| formula | case | functional | remark | result |
|---|---|---|---|---|
| gaseous AlMeI2⁺ | doublet, cation of: diiodo(methyl)aluminium | ωB97X-D3(BJ) | - | Al partial atomic charge (Hirshfeld) 0.59 e; Hirshfeld charge of the methyl ligand -0.01 e; Hirshfeld partial charge on each iodine atom 0.21 e; Hirshfeld spin density on Al 0.01; sum of Hirshfeld atomic spin populations over the methyl ligand 0.00; unpaired spin population on each iodine from Hirshfeld analysis 0.50 |
| gaseous AlCpH2⁻ | doublet, rearranged, anion of: (cyclopentadienyl)dihydridoaluminium | ωB97X-D3(BJ) | the ion is at best metastable | Al partial atomic charge (Hirshfeld) -0.01 e; Hirshfeld spin density on Al 0.77 |